compound  space group  system  theory  result
Sc4RuZnGa2  R-3m  -  optB88-vdW  N(E) within ~0.4 eV of E_F 0.503 states/eV per atom
NiAgCu2(11-20) slab  R3m  film 3.9 angstroms in thickness  EAM (force field)  γ_surf 1.50 J m⁻²